DFT results

hybrid DFT (HSE06) gives a vacant O site with 2 of the surrounding O atoms replaced by 2 N near the SiO$_{2}$/InGaZnO$_{4}$ interface (both amorphous, model 2) (z = 2.3 Å into amorphous InGaZnO$_{4}$, with z = 0 at interface 1) (remark: one site in one model; a metastable level; the glass itself may hold the carrier; includes a wider rearrangement of the stack; an unsure charge correction; its depth differs with its charge; this method missed its lab check) a (+3/+2) charge transition level above the VBM of amorphous InGaZnO$_{4}$ of 2.35 eV. TASK gives an O vacancy with added S near the interface of amorphous Al2O3 on amorphous InGaZnO4 (0.4 Å into the amorphous Al2O3 from interface 2) (remark: one site in one model; the glass itself may hold the carrier; includes a wider rearrangement of the stack; the same calculation in HSE06 missed its lab check) a (+2/0) charge transition level above the VBM of amorphous InGaZnO$_{4}$ of 1.70 eV.